First-principles data

La4Pt3Te (lanthanum platinum telluride) (#63) by r²SCAN → magnetization M 0.0 μ_B/atom
CeCu2Ge2 (cerium copper germanide) (#139) by r²SCAN (remark: the magnetic order is undecided) → magnetization M 0.0 μ_B/atom
Y8As4S3 (#12) by r²SCAN → magnetization M 0.0 μ_B/atom
ThBi (Pm-3m) by r²SCAN (remark: the magnetic order is undecided) → magnetization M 0.4 μ_B/atom